## polar Pca2₁ Hf0.5Zr0.5O2 containing Lu on 6.25% of cation sites together with compensating O-site vacancies on 1.56% of O sites, film constrained in plane to the (111) net of the polar phase, biaxially strained by 0%, own lowest-energy orientation, alloy modeled by one Hf15Zr15Lu2O63 SQS
r²SCAN+rVV10 results
effective coordination number of O: 3.4
mean bond length of oxygen atoms: 2.139 Å

## initially bare α-Al2O3(0001), then modified (added HF: 0.7 per nm²), recoil ejection of F from the surface, 8.389 eV primary knock-on atom F in the topmost position, 1 F–Al bond to the slab, directed along the normal toward vacuum, 1.37 nm² cell, 0 K, one simulation
r²SCAN molecular dynamics results
remark: the fragment may still share charge with the slab where its flight was stopped
F_restoring on F at t = 6.05 fs: 3.96 eV/Å
F_restoring on F at t = 13.03 fs: 3.07 eV/Å
F_restoring on F at t = 19.8 fs: 2.28 eV/Å
F_restoring on F at t = 28.77 fs: 1.53 eV/Å
F_restoring on F at t = 39.27 fs: 0.76 eV/Å

## hexagonal La2O3 in P-3m1, Si on La's site, charge 0, spin 1/2, about Cs symmetry, nucleus: O with 4 La at 2.33 to 2.44 Å, 2.44 Å from the atom with the most spin, mean of 2 alike
HSE06 hybrid DFT results
remark: this charge is never the stable one; probably depends on the cell's size
smallest-magnitude principal value of the ¹⁷O hyperfine tensor: 1.58 MHz
intermediate-magnitude principal value of the ¹⁷O hyperfine tensor: 1.81 MHz
¹⁷O principal hyperfine coupling constant (largest in magnitude): -11.0 MHz
core-polarization contribution to the ¹⁷O isotropic hyperfine coupling constant: 2.98 MHz

## a single Mn adatom at a B step (with a triangular microfacet) of Zn(0001)
r²SCAN+rVV10 results
remark: this method missed its lab check on metal adatoms; the adatom is metastable, as it's lower once it enters or rearranges the surface
ΔE_ads at the bottom of the step, from the free atom (negative for exothermic adsorption): -2.678 eV

## amorphous oxide of In and Zn in the atomic ratio 5:1, O atom (bonded to 4 In; 3.12 Å from the defect) at an O vacancy (charge 0; the missing O was bonded to 3 In and 1 Zn; nearest metals In at 2.0 Å, In at 2.2 Å, In at 2.5 Å, Zn at 3.3 Å and In at 3.5 Å)
HSE06 on r²SCAN geometries results
remark: such values missed their lab check; a learned potential made the glass; it may ionize in a larger cell
¹⁷O NMR quadrupolar coupling parameter C_Q: -1.26 MHz

## Cl_O point defect in a-Al2O3 sandwiched by Ru(0001) contacts, in amorphous Al2O3, 8.4 Å from the outermost electrode layer at interface 1, site with 3 Al nearest neighbours, areal density 10.5×10¹³ cm⁻²
LAK results
remark: one site in one model; includes another atom's leaving its site
charge state adopted at the electrode's Fermi energy: 1 e
Bader electron transfer from the defect to the electrode: 0.35
net Bader charge of the Cl atom: -0.87 e

## SiCl3 adsorbed on the Si-terminated Mo3Si(110) surface pre-covered by 11.8 N nm⁻², lateral cell area: 1.35 nm²
rev-vdW-DF2 results
remark: the surface itself rearranges; the layer rearranges into a lower form than its reference; may include a further rebuilding of the surface
minimum Si(ads)-Si(surf) bond distance: 2.36 Å
largest Cl-Si bond length inside the adsorbate: 2.07 Å

## adsorbate-free Mo (110) facet, O atom (bonded to C; one of 2 alike) of intact adsorbed dicobalt hexacarbonyl tert-butylacetylene, adsorption density 0.65 nm⁻²
r²SCAN ΔSCF on r²SCAN+rVV10 geometries results
remark: not checked against measurements; partly dissociated, with a bond stretched by over 18%; a charge-transfer final state, so the main line may lie higher
ΔE_B(O 1s) + Φ(adsorbate-free surface), relative to gaseous Co2(CO)6(HC≡CtBu), O bonded to C: -2.25 eV
final-state (screening) part of the O 1s shift (relative to O bonded to C in gaseous CCTBA, after adding the adsorbate-free surface's work function): -2.04 eV

## amorphous Ga-Zn oxide (Ga:Zn = 1:2), Ga atom (neighbours O at 1.86, 1.87, 1.87 and 1.92 Å; nearest metal Zn at 2.83 Å), defect-free, quenched sample 4
LAK ΔSCF on r²SCAN geometries results
remark: not checked against measurements; a learned potential made the glass
gallium 2p core-level binding energy minus its mean value in the film without defects: 0.48 eV

## Hf2Si2O5N2 glass, reaction Si-O + NH3 → Si-NH2 + H-O of one molecule with one Si-O bond, one representative 1.59 Å Si–O bond in a 129° Si–O–Hf linkage, with 4 O ligands on the attacked Si and 1 Si and 1 Hf on the leaving O
rev-vdW-DF2 on r²SCAN+rVV10 geometries results
remark: barely checked against measurements; a learned potential made the glass; other bonds change too; probably about 0.2 eV too low, to judge by coupled cluster on molecules; the search is unsure in glasses with a metal; the highest of 2 saddles; includes the molecule's move from another atom, where it may react more easily; a higher saddle may lie on the way
E_a (from the molecule's lowest state next to the bond): 1.59 eV

## interstitial H near the interface of pseudomorphic Si on Si0.75Ge0.25(001), interface 1, 6.8 Å deep in Si, 2 bonded Si neighbours when charged +1, 1 when charged -1
HSE06 hybrid DFT results
remark: one site in one model; its depth differs with its charge; this method missed its lab check
effective electron correlation energy, U_eff, of the defect in charge state 0: -0.24 eV

## elemental silicon (Si), substitutional selenium atom complexed with the nickel interstitial, charge +1, spin 1/2, about Cs symmetry, nucleus: Si with 3 Si at 2.33 to 2.34 Å and 1 Se at 2.49 Å, with the most spin
r²SCAN on HSE06 geometries results
remark: probably depends on the cell's size
Voronoi spin population of the atom: 0.134 electrons